Calculated properties

- Nb6Mo4CoRu in I4/mmm: vdW-DF-cx magnetic moment 0.06 μB per atom
- Cd5S2Te3 in I-4m2, no. 119: PBEsol orientationally averaged effective hole mass (harmonic average) 0.159 m_e, Hill shear modulus 14.88 GPa, Hill-averaged Young's modulus 40.46 GPa, elastic constant C11 74.81 GPa, elastic constant C12 30.54 GPa
- RhGeO4 in Cmmm, no. 65, [010] axis strained uniaxially by -1%: TPSS DOS near E_F (about ±0.2 eV) 0.466 states/eV per atom
- MgPtPd2 in P4/mmm, no. 123, -1% equibiaxial strain in (001): HSE06 volume per atom 15.1 Å3/atom
- WC-type NbN, -3% equibiaxial strain in (10-10): HSE06 DOS near E_F (about ±0.2 eV) 0.051 states/eV per atom
- ScCuSe2 in P-42_1m, no. 113: HSE06 bulk elastic modulus 71 GPa
- Ga5PAsSb3 in R3m, no. 160: r²SCAN calculated density 5.264 g/cm³, average nearest-neighbor distance 2.506 angstrom, a 4.182 angstrom, lattice parameter c 51.23 angstrom, mean distance d_avg of the 4 nearest atoms from the Ga site 2.563 angstrom
- Pt7Al in Fm-3m: HSE06 computed energy band gap 0.00 eV
- CsAuCdSe2 in Cmme, no. 67, -0.75% equibiaxial strain in (001): r²SCAN a 6.728 angstrom, cell parameter along the b axis 14.30 angstrom, lattice parameter c 6.490 angstrom, calculated density 6.384 g/cm³, average nearest-neighbor distance 2.749 angstrom, shortest Cd–neighbor distance in the first coordination shell 2.701 angstrom
- Cu4SnSiS6 in Cm, -2.4% biaxial strain in the (001) plane: r²SCAN+D3(BJ) strain energy 10.39 meV per atom, avg. in-plane stress (+ = tension) -3.839 GPa
- BaLu2S4 in Fd-3m: MACE-MPA-0 (machine-learned potential) (remark: without LO-TO splitting) highest Γ-point phonon frequency 320 cm⁻¹
- Al5P3AsSb in R3m, no. 160: PET-OMat-S (machine-learned potential) (remark: without LO-TO splitting) highest Γ-point phonon frequency 437 cm⁻¹
- Ba2RuAlO6 in Fm-3m, no. 225: MACE-MPA-0 (machine-learned potential) (remark: not the ground state; without LO-TO splitting) highest Γ-point phonon frequency 649 cm⁻¹
- pseudocubic Si3P4 in P-43m: PBEsol longitudinal sound velocity v_l (polycrystalline) 7.402 km s⁻¹, polycrystalline shear wave velocity 4.542 km s⁻¹, Debye temperature from elastic wave velocities 567.7 K, orientationally averaged effective hole mass (harmonic average) 0.296 m_e
- Pb5SSe2Te2 in R-3m, no. 166: HSE06 computed energy band gap 0.87 eV
- YOs2Al2B in P4/mmm: PET-OMat-S (machine-learned potential) formation energy per atom -0.52 eV per atom
- Si3C in C2/m, no. 12, -1.5% equibiaxial strain in (001): Tersoff (force field) volume per atom 14.2 Å3/atom
- TaSi5Mo2Ru4 in I4/mmm: r²SCAN+SOC DOS near E_F (about ±0.4 eV) 0.451 states/eV per atom
- tetragonal PbTiO3: r²SCAN a 3.869 angstrom, calculated density 7.722 g/cm³, average nearest-neighbor distance 1.995 angstrom, average bond length from Pb to its 8 closest atoms 2.650 angstrom [measured: a = 3.902, c = 4.156 Å (tetragonal perovskite, single crystal, 298 K, neutron diffraction), density = 7.78 g/cm³ (ceramic)]
- MgC2 in P4_2/mnm, no. 136: PET-OMAD-S (machine-learned potential) volume per atom 12.6 Å3/atom
- Mn2AlB2 MAB phase: r²SCAN maximum distance from B to its first-shell neighbors 1.741 angstrom
- Y3LiAl2 in P4/mmm, no. 123: HSE06 (remark: without LO-TO splitting) highest Γ-point phonon frequency 302 cm⁻¹
- Mg3ZnTe4 in P-43m, no. 215, (111) plane strained biaxially by +4.5%, remaining dimensions unchanged: PBEsol strain energy 33.39 meV per atom, avg. in-plane stress (+ = tension) 3.385 GPa
- W5Nb3 in P-4m2, on the lattice of W5Mo3: HISS (remark: doubtful) DOS near E_F (about ±0.2 eV) 0.656 states/eV per atom